Calculated properties

[HSE] La2AgCu4Ge3 (P-4m2), Zn_{Ge} (4-fold site), 1 out of 12: substitution energy E_sub = 0.43 eV
[GGA-PBEsol] TiHf4NbC6 (P3m1): mean density of states in a window of roughly ±0.4 eV centred on E_F = 0.210 states/eV per atom
[rev-vdW-DF2] Mg4Al3GaTe4Se6 (Cm): D_calc = 4.405 g cm⁻³, mean nearest-neighbour distance = 2.610 Å, lattice parameter along the a axis = 34.05 Å, b-axis length = 4.023 Å, c-axis length = 6.925 Å, angle between the a and c axes of the conventional cell = 101.7 degrees
[r2SCAN+SOC] RhSn2 (Fm-3m), (311)-oriented surface, 11.4-Å-thick slab (remark: doubtful: it includes the strain energy of another functional's geometry): surface energy σ = 1.09 J m-2
[r2SCAN+SOC] CaRuCuSi2 (I-4m2), (100) surface, 8.0 Å film: work function Φ = 3.94 eV
[HSE] ScAlO3 perovskite (Pnma), Ta_{Al}, 1 out of 8 (remark: doubtful: differences from other cells or methods may come from unequal k-meshes, smearings or other settings): largest local magnetic moment (spin contribution) = 0.713 μ_B
[r²SCAN] FeAuSb4 (P21/c): V/N = 22.6 A^3/atom
[optB88-vdW] ZrNbGa (P4/nmm), (100)-oriented surface, 9.6-Å-thick slab: work function Φ = 3.94 eV
[GGA-PBEsol] body-centered cubic V, (111)-oriented surface, 3.4-Å-thick slab: surface energy σ = 2.88 J m-2; vs experimental value: V (bcc, Im-3m): mean surface energy 2.5 J/m²
[MACE-MPA-0 (machine-learned potential)] Sc5GaTe4 (I4/m): stiffness matrix element C44 = 28.74 GPa, ν_H = 0.238, v_L (polycrystal) = 4.538 km/s, transverse sound velocity v_t of the polycrystalline aggregate = 2.661 km/s, θ_D^el = 301.5 K
[BEEF-vdW] Co3Al2B2 (Cmmm), (100)-oriented surface, 4.4-Å-thick slab: mean density of states in a window of roughly ±0.2 eV centred on E_F = 0.849 states/eV per atom, spin polarization near E_F = -29.26 %, largest local magnetic moment (spin contribution) = 1.200 μ_B
[HSE] Pd3Al (I4/mcm): mean density of states in a window of roughly ±0.4 eV centred on E_F = 0.334 states/eV per atom
[r2SCAN+D3(BJ)] ZrSe2 (P63/mmc), neutral Zr vacancy (site 2 of 2), 36-atom cell, Se-rich: formation energy E_f = 0.89 eV
[r²SCAN] SrLa5Au6 (C2/m), Ag substituting for Au (next to 6 Au, 6 La and 2 Sr), 1 in 18: lattice parameter along the a axis = 5.352 Å, b-axis length = 16.08 Å, c-axis length = 7.531 Å, average of the 14 shortest interatomic distances from the doping site = 3.492 Å, relative change in volume per atom = 0.158 %
[HSE] CaMg4Ge3 (P4/mmm): theoretical energy gap = 0.00 eV
[MS-B86bl] MoPt3 (Pmmm), (110)-oriented surface, 6.8-Å-thick slab: theoretical energy gap = 0.00 eV
[r²SCAN] Sr2Te3Se (P1): ΔE_mix vs. C2/c SrSe2 and C2/c SrTe2 = 22.86 meV atom⁻¹
[GGA-PBEsol] Hf5Zr3N8 (P2/m), C_{N} (site 1 of 4), doped with 12.5% carbon: mean density of states in a window of roughly ±0.4 eV centred on E_F = 0.272 states/eV per atom
[TM] double perovskite Ca2FeOsO6 (P21/c) (remark: doubtful): largest local magnetic moment (spin contribution) = 1.030 μ_B
[HSE] RbBaBr3 (Pmmn), (100) surface, 7.3 Å film: CBM depth below vacuum = 1.35 eV
[HISS] LaPbO (P4/nmm): V/N = 24.1 A^3/atom
[GGA-PBEsol] Sr2Cu4GeP3 (P-4m2), Ge_{i}^0, 40 atoms/cell: mean density of states in a window of roughly ±0.4 eV centred on E_F = 0.285 states/eV per atom
[mBEEF] HfCoAl2 (Cmcm), (001)-oriented surface, 9.9-Å-thick slab: work function Φ = 4.07 eV
[GGA-PBEsol] LaYMn4Si4 (P4/mmm), Si_{Mn}^0, 30-atom supercell, referenced to the pure elements: formation energy E_f = 0.41 eV